First-principles data

MnCoNi6 (space group R-3m) by PBEsol → V/N 10.7 A^3/atom